Calculated properties

compound	space group	functional	CsRbAgSb–CsKAgSb mixing energy (Ama2 endmembers as reference) [meV atom⁻¹]
monoclinic Ag2RbKCs2Sb2	Pm, no. 6	vdW-DF3-opt2	-0.355